formula & case & theory & Bader charge of the reacting Nb atom at the transition state [e] & Bader charge of the reacting F atom at the transition state [e] \\
\hline
(110) surface of niobium carrying 0.8 F per nm² on the terrace & etch step *NbO + *F → NbOF(g) (the Nb is an adatom, and takes F from the terrace), cell area 1.23 nm² & r2SCAN+rVV10 & 0.42 & -0.81 \\